compound & space group & system & functional & remark & result & measured \\
\hline
CrB-type NiB & - & oxygen replacing boron, 8.33% O & DFT-PBEsol & - & density of states within about 0.4 eV of the Fermi energy 0.384 states/eV per atom & - \\
BaIr2 & P4332 & (001) surface, 10.0 Å film & DFT-HSE06 & - & electron work function 3.3 eV & - \\
CoPTe & P213 & - & PET-OMat-S (machine-learned potential) & - & isotropic shear modulus μ (Hill approximation) 83.24 GPa; E$_{Hill}$ 203.8 GPa; C$_{11}$ 260.9 GPa; C$_{12}$ 54.21 GPa; C$_{44}$ 72.00 GPa; Voigt-Reuss-Hill Poisson ratio ν$_{VRH}$ 0.224 & - \\
MgLaPd2Zn & I-4m2 & (100) surface, 8.0 Å film & DFT-r2SCAN & doubtful & density of states within about 0.2 eV of the Fermi energy 0.504 states/eV per atom & - \\
Hf$_{4}$PtPd & #123 & - & DFT-HSE06 & - & density of states within about 0.4 eV of the Fermi energy 0.484 states/eV per atom & - \\
NiSi$_{2}$ & #225 & copper replacing silicon, 1 in 32 & DFT-PBEsol & - & substitution energy E$_{sub}$ -0.5 eV & - \\
Ti$_{2}$SiAs$_{3}$ & #115 & - & optB86b-vdW & - & density of states within about 0.4 eV of the Fermi energy 0.344 states/eV per atom & - \\
BaAu3Bi3 & P63/m & (0001) surface, 7.2 Å film & DFT-HSE06 & - & calculated direct gap E$_{g}$,dir 0.820 eV & - \\
ZrGe$_{3}$ & #63 & - & DFT-r2SCAN & - & formation energy from the elements -0.4 eV/atom & - \\
Ni$_{2}$In$_{3}$ & #164 & magnesium replacing nickel, 1 in 12 & MACE-MPA-0 (machine-learned potential) & - & substitution energy E$_{sub}$ 0.8 eV & - \\
TiAl3-type TaPd$_{3}$ & - & - & DFT-r2SCAN & - & cell length a 3.901 Å; c-axis length 8.014 Å & a = 3.89 Å (TiAl3 type (DO22)) \\
ordered Cu$_{2}$Si$_{0.5}$Ge$_{0.5}$S$_{3}$ & #1 & - & DFT-r2SCAN & - & formation energy from the elements -0.5 eV/atom & - \\